Computed values

formula & space group & system & theory & work function [eV] \\
\hline
OsAl & Pm-3m & (211) surface & r²SCAN+rVV10 & 5.1 \\